With transition-state theory on r²SCAN+rVV10 (no better than guessing on published processes), we obtain for the initial uptake of tricarbonyl(2,3-dimethylbutadiene)ruthenium with no inhibitor on Si(100)-(2×1), with one H on each dimer atom versus methylated amorphous SiO2 (a model of SiOCH), with 2.8 Si-CH3 and 1.4 OH per nm² (P_prec = 10 Pa) (remark: this method missed its lab check on sticking probabilities; first steps on ideal surfaces, not a film's selectivity; one patch of a glass that a learned potential made; the slab may have a lower form; this approach missed its lab check on selectivity; uptake on SiOCH may be too low) a log10 of the uptake rate on H-terminated Si over that on SiOCH (150 °C) of -3.9.